Task: estimate the AM05 result for Al3Zr3Si2C4 (P-3m1, No. 164).
Answer: mean density of states in a window of roughly ±0.4 eV centred on EF 0.294 states/eV per atom